Task: estimate the r2SCAN result for the (1 1 0) YScAl₄ surface (space group F4̄3m, cubic) (outermost layer 2 Al, subsurface YScAl₂ and, on the other side, outermost layer YScAl₂, subsurface 2 Al).
Answer: avg. surface energy γs 1.52 J/m2 and azimuthally averaged mean surface stress (tensile > 0) 1.1 N/m

Task: estimate the r2SCAN result for the (112̄0) TbPdIn surface (space group P6̄2m, hexagonal) (outermost layer 2 Tb, subsurface In and, on the other side, outermost layer Tb, subsurface 3 Pd).
Answer: avg. surface energy γs 1.33 J/m2 and azimuthally averaged mean surface stress (tensile > 0) 0.5 N/m

Q: What does r2SCAN give for the (0001) surface of Co3InSnS2 (space group R-3m) (ending in In over S and, on the other side, ending in S over Co3Sn)?
A: The avg. surface energy γs is 0.98 J/m2 and the azimuthally averaged mean surface stress (tensile > 0) is 0.9 N/m.

Q: What does r2SCAN give for the (0001) Ti₅CuSb₃ surface (space group P6₃/mcm, hexagonal) (outermost layer Ti₂Cu, subsurface Ti₃Sb₃ and, on the other side, outermost layer Ti₃Sb₃, subsurface Ti₂Cu)?
A: The avg. surface energy γs is 1.46 J/m2 and the azimuthally averaged mean surface stress (tensile > 0) is 1.6 N/m.

Q: What does r2SCAN give for the (0001) Ta₂AlC MAX phase surface (space group P6₃/mmc, hexagonal) (outermost layer Al, subsurface Ta and, on the other side, outermost layer Ta, subsurface C)?
A: The avg. surface energy γs is 2.56 J/m2 and the azimuthally averaged mean surface stress (tensile > 0) is 1.4 N/m.

Task: estimate the r²SCAN+rVV10 result for the (11-1) surface of Cu2HgGeTeSe3 (space group Cm) (ending in Hg over Se and, on the other side, ending in Se over Cu and Se).
Answer: avg. surface energy γs 0.58 J/m2 and azimuthally averaged mean surface stress (tensile > 0) 0.8 N/m

Q: What does r2SCAN give for the (101̄1) MnSn surface (space group P6/mmm, hexagonal) (outermost layer Sn, subsurface MnSn and, on the other side, outermost layer 2 Mn, subsurface Sn)?
A: The avg. surface energy γs is 1.09 J/m2 and the azimuthally averaged mean surface stress (tensile > 0) is 0.5 N/m.

Task: estimate the r2SCAN result for the (101̄0) Y₆FeSi₂S₁₄ surface (space group P3, trigonal) (outermost layer S, subsurface S and Y).
Answer: avg. surface energy γs 0.67 J/m2 and azimuthally averaged mean surface stress (tensile > 0) 1.1 N/m

Task: estimate the r2SCAN result for the (101̄1) GdNi₃ surface (space group R3̄m, rhombohedral) (outermost layer Gd, subsurface Ni and, on the other side, outermost layer Ni, subsurface Gd).
Answer: avg. surface energy γs 1.78 J/m2 and azimuthally averaged mean surface stress (tensile > 0) 2.7 N/m

Task: estimate the r2SCAN result for the (0 0 1) ScZrN₂ surface (space group P4/mmm, tetragonal) (outermost layer ScN, subsurface ZrN and, on the other side, outermost layer ZrN, subsurface ScN).
Answer: avg. surface energy γs 1.56 J/m2 and azimuthally averaged mean surface stress (tensile > 0) 3.4 N/m

Task: estimate the r2SCAN result for the (11-20) surface of LaMgPt (space group P-62m) (ending in half a plane of Mg over 2 Mg and, on the other side, ending in half a plane of Mg over 2 La).
Answer: avg. surface energy γs 0.98 J/m2 and azimuthally averaged mean surface stress (tensile > 0) 1.3 N/m

Q: What does r2SCAN give for the (1 1 0) Sc₃AgN surface (space group I4/mcm, tetragonal) (outermost layer Sc, subsurface Sc₂N₂ and, on the other side, outermost layer Sc₂Ag₂, subsurface Sc)?
A: The avg. surface energy γs is 1.44 J/m2 and the azimuthally averaged mean surface stress (tensile > 0) is 1.0 N/m.

Task: estimate the r2SCAN result for the (0 0 1) ZrFe₂Si₂ surface (space group I4/mmm, tetragonal) (outermost layer Zr, subsurface Si and, on the other side, outermost layer Si, subsurface 2 Fe).
Answer: avg. surface energy γs 2.33 J/m2 and azimuthally averaged mean surface stress (tensile > 0) -0.6 N/m

Task: estimate the r2SCAN result for the (0 0 1) Y₄GeS₃ surface (space group I4/mmm, tetragonal) (outermost layer Y₂GeS, subsurface Y₂S₂ and, on the other side, outermost layer Y₂S₂, subsurface Y₂GeS).
Answer: avg. surface energy γs 0.77 J/m2 and azimuthally averaged mean surface stress (tensile > 0) 1.5 N/m

Task: estimate the r2SCAN result for the (001) surface of NaLiCO3 (space group P1) (ending in Na over O and, on the other side, ending in Li over 2 Li).
Answer: avg. surface energy γs 0.64 J/m2, occupied surface-state level above the bulk VBM 0.60 eV and azimuthally averaged mean surface stress (tensile > 0) 0.7 N/m

Task: estimate the r²SCAN+rVV10 result for the (1 1 0) Ba₁₂Ga₃O₄ surface (space group Im3̄, cubic) (outermost layer 2 Ba, subsurface Ba and, on the other side, outermost layer 2 Ba, subsurface Ba₂Ga₂O₂).
Answer: avg. surface energy γs 0.48 J/m2 and azimuthally averaged mean surface stress (tensile > 0) 0.8 N/m

Q: What does r2SCAN give for the (0 1 1) MgCo₆AsP₃ surface (space group Amm2, orthorhombic) (outermost layer a half layer of AsP, subsurface Co)?
A: The avg. surface energy γs is 1.71 J/m2 and the azimuthally averaged mean surface stress (tensile > 0) is 2.1 N/m.

Q: What does r²SCAN+rVV10 give for the (0 0 1) Ba₃Bi₂Se₆ surface (space group C2/m, monoclinic) (outermost layer Se, subsurface Ba)?
A: The avg. surface energy γs is 0.46 J/m2 and the azimuthally averaged mean surface stress (tensile > 0) is 0.1 N/m.

Task: estimate the r2SCAN result for the (11-23) surface of CaAu3Al7 (space group R-3c) (ending in Al over Ca and, on the other side, ending in Al over 2 Al).
Answer: avg. surface energy γs 1.22 J/m2 and azimuthally averaged mean surface stress (tensile > 0) 0.8 N/m

Task: estimate the r2SCAN result for the (011) surface of YFe6Ga6 (space group Immm) (ending in 2 Fe over 2 Ga and, on the other side, ending in 2 Ga over Fe).
Answer: avg. surface energy γs 1.85 J/m2 and azimuthally averaged mean surface stress (tensile > 0) 1.3 N/m

Q: What does r2SCAN give for the (100) surface of Pb5Zr2Ti3O15 (space group Pmm2) (ending in Zr2Ti3O10 over Pb5O5 and, on the other side, ending in Pb5O5 over Zr2Ti3O10)?
A: The avg. surface energy γs is 0.79 J/m2 and the azimuthally averaged mean surface stress (tensile > 0) is 1.7 N/m.

Task: estimate the r2SCAN result for the (1 0 0) Fe₆CoSi surface (space group P4/mmm, tetragonal) (outermost layer Fe₃Si, subsurface Fe₃Co and, on the other side, outermost layer Fe₃Co, subsurface Fe₃Si).
Answer: avg. surface energy γs 2.37 J/m2 and azimuthally averaged mean surface stress (tensile > 0) 2.2 N/m

Task: estimate the r2SCAN result for the (1 1 1) C15 yttrium dialuminide surface (outermost layer 3 Al, subsurface Y and, on the other side, outermost layer Y, subsurface Al).
Answer: avg. surface energy γs 1.39 J/m2 and azimuthally averaged mean surface stress (tensile > 0) 1.3 N/m

Q: What does r2SCAN give for the (112̄1) UNiGa surface (space group P6̄2m, hexagonal) (outermost layer Ga, subsurface Ni and, on the other side, outermost layer 2 Ni, subsurface 2 U)?
A: The avg. surface energy γs is 1.42 J/m2 and the azimuthally averaged mean surface stress (tensile > 0) is 1.5 N/m.